First-principles data

According to r2SCAN, Be2B2O5 (#33) has a bulk modulus of 206 GPa.
According to r2SCAN+rVV10, BiWO4F (P21/c) has a bulk modulus of 76 GPa.
According to r2SCAN+rVV10, CuHgZn (#74) has a bulk modulus of 107 GPa.
According to r2SCAN, CsAlS2 (#15) has a bulk modulus of 31 GPa.
At the r2SCAN+U level, Lu2MoO6 (#13) shows a bulk modulus of 174 GPa.
At the r2SCAN level, behierite (TaBO4) shows a bulk modulus of 299 GPa.
According to r2SCAN, Sc4ZrN4 (#87) has a bulk modulus of 177 GPa.
According to r2SCAN+rVV10, Ba2OSe (#152) has a bulk modulus of 39 GPa.
According to r2SCAN+rVV10, MoTc2 (#164) has a bulk modulus of 305 GPa.
According to r2SCAN, ordered Sr0.25Ca0.75O (#221) has a bulk modulus of 110 GPa.
At the r2SCAN level, KV4O10F (#8) shows a bulk modulus of 37 GPa.
At the r2SCAN level, CuAuSiTe3 (#4) shows a bulk modulus of 57 GPa.
At the r2SCAN level, beta-RuP4 shows a bulk modulus of 157 GPa.
At the r2SCAN level, Pa5Ni4In (#83) shows a bulk modulus of 125 GPa.
At the r2SCAN+U level, Ca4VO5 (#87) shows a bulk modulus of 126 GPa.
At the r2SCAN+rVV10 level, PbPtO3 (#148) shows a bulk modulus of 47 GPa.
According to r2SCAN, LaBO3 (#63) has a bulk modulus of 115 GPa.
According to r2SCAN+U, WO (#66) has a bulk modulus of 148 GPa.
According to r2SCAN, Cs3Bi2V3O12 (#15) has a bulk modulus of 36 GPa.
According to r2SCAN, ordered Mg0.2Zn0.8S (#82) has a bulk modulus of 74 GPa.
According to r2SCAN+U, FeO (#40) has a bulk modulus of 133 GPa. Measurements on FeO (NaCl type, Fm-3m) find a bulk modulus of 153 GPa.
According to r2SCAN+U, Cu3Mg2TaO6 (#193) has a bulk modulus of 131 GPa.
According to r2SCAN+rVV10, Li2BeSnTe4 (#6) has a bulk modulus of 29 GPa.
According to r2SCAN+U, Y2Cu2O5 (#33) has a bulk modulus of 130 GPa.
According to r2SCAN, AgGa5S8 (#111) has a bulk modulus of 45 GPa.
According to r2SCAN, Li2PdAu (#123) has a bulk modulus of 70 GPa.
At the r2SCAN level, Ge31Si (#111) shows a bulk modulus of 72 GPa.
According to r2SCAN+rVV10, Tb3HfS6 (#11) has a bulk modulus of 97 GPa.
At the r2SCAN+U level, CsFeO2 (#122) shows a bulk modulus of 62 GPa.
At the r2SCAN level, AlWO4 (Immm) shows a bulk modulus of 258 GPa.
At the r2SCAN+U level, BiGaO3 (#161) shows a bulk modulus of 116 GPa.
At the r2SCAN level, Bi5Al2O12 (C2/m) shows a bulk modulus of 131 GPa.